crystal & case & functional & remark & result \\
\hline
α-cristobalite SiO2(101) with 4.9 single silanols per nm² & C atom (in C5H13O2Si; bonded to 3 H and O; one of 2 alike) of the adsorbed product of the step O-H* + Si(nPr)(OMe)3 → O-Si(nPr)(OMe)2* + MeOH, coverage 0.61 per nm² & r2SCAN ΔSCF on r2SCAN+rVV10 geometries & not checked against measurements; the product may have lower forms & core-level C 1s binding-energy shift (relative to C bonded to 3 H and O in gaseous Si(nPr)(OMe)3) 0.00 eV; initial-state part of the C 1s shift (relative to C bonded to 3 H and O in gaseous Si(nPr)(OMe)3) 0.68 eV; final-state (screening) part of the C 1s shift (relative to C bonded to 3 H and O in gaseous Si(nPr)(OMe)3) -0.68 eV \\
hydroxylated monoclinic HfO2 (-111) facet with 2.3 terminal OH and 2.3 μ-OH groups per nm² & C atom (bonded to 3 H and C) of intact adsorbed Si(nPr)Cl3, θ = 0.76 nm⁻² & PBEsol ΔSCF on r2SCAN+rVV10 geometries & not checked against measurements; at best metastable, as a reacted form is lower & core-level C 1s binding-energy shift (relative to C bonded to 3 H and C in gaseous Si(nPr)Cl3) -0.89 eV \\
clean (0001) surface of ruthenium & C atom (bonded to H, 2 C and Ru; one of 4 alike) of intact adsorbed tricarbonyl(1,3-cyclohexadiene)ruthenium, θ = 0.99 nm⁻² & RPBE ΔSCF on r2SCAN+rVV10 geometries & not checked against measurements; at best metastable, as a reacted form is lower; a charge-transfer final state, so the main line may lie higher & core-level C 1s binding-energy shift (relative to C bonded to H, 2 C and Ru in gaseous Ru(chd)(CO)3, 1.43, 1.51 and 2.22 Å from its heavy neighbours, after adding the adsorbate-free surface's work function) -1.21 eV \\
bare Mo(110) & C atom (in CF; bonded to F, and to 4 Mo of the surface) of reacted CF2 (split into CF (on Mo) and F (on Mo)), coverage 0.89 per nm² & RPBE ΔSCF on r2SCAN+rVV10 geometries & not checked against measurements; other products may be lower & work-function-corrected C 1s binding energy shift vs. C with 2 bonded F neighbours in CF2 vapour (Φ of the adsorbate-free surface added) -9.01 eV \\